Computed values

- hydroxylated (101) surface of α-cristobalite SiO2, 4.9 OH nm⁻², all single silanols, reaction O-SiH(NMe2)2* → O-SiH2(NMe2)* + MeN=CH2 (β-hydride elimination; following O-H* + SiH(NMe2)3 → O-SiH(NMe2)2* + HNMe2; the grafted Si is bonded to one O of the surface), A = 1.63 nm² per surface cell: r2SCAN+rVV10 transition-state interatomic distance of the Si–H bond made in the reaction 1.63 Å, d(C–H) at the TS (bond cleaved) 1.45 Å, d(Si–N) at the TS (bond cleaved) 2.22 Å, lower bound on ν_imag at the transition state 523 1/cm